Simulation summary

With transition-state theory on r2SCAN+rVV10 (no better than guessing on published processes), we obtain for the initial uptake of HfCl4 after the inhibitor 2,2,6,6-tetramethyl-3,5-heptanedione (enol) (100 Pa; a layer with a one-molecule gap in each cell wherever it stays) on clean Cu(111) vs. amorphous HfO2 with 6.7 OH/nm² (precursor at 10 Pa) (remark: this method missed its lab check on sticking probabilities; first steps on ideal surfaces, not a film's selectivity; one patch of a glass that a learned potential made; this approach missed its lab check on selectivity; uptake on Cu(111) is rough) a decadic logarithm of the uptake rate ratio r(Cu(111))/r(HfO2) at 150 °C of 0.0.